{"compound": "layered hexagonal AlN alloyed with Mg and Hf (12.5% and 12.5% of the cation sublattice, respectively), flat layers imposed", "system": "stress-free, one quasi-random Al36Mg6Hf6N48 cell", "method": "r²SCAN+rVV10", "remark": "not checked against measurements", "relative energy (wurtzite phase = 0) [meV per formula unit]": 110.6}
{"compound": "layered hexagonal (held flat) Al0.75Sc0.25N with Zn on 8.33% of the cation sites and Si on 8.33% of the cation sites", "system": "stress-free, one quasi-random Al28Sc12Si4Zn4N48 cell", "method": "r²SCAN+rVV10", "remark": "not checked against measurements", "relative energy (wurtzite phase = 0) [meV per formula unit]": 153.0}
{"compound": "zinc blende AlN with Lu on 25% of the cation sites", "system": "stress-free, one quasi-random Al36Lu12N48 cell", "method": "DFT-LDA", "remark": "not checked against measurements", "relative energy (wurtzite phase = 0) [meV per formula unit]": 99.9}
{"compound": "erbium-doped zinc blende GaN, 4.17 at.% on the cation sublattice", "system": "stress-free, one quasi-random Ga46Er2N48 cell", "method": "r2SCAN meta-GGA", "remark": "not checked against measurements", "relative energy (wurtzite phase = 0) [meV per formula unit]": 19.9}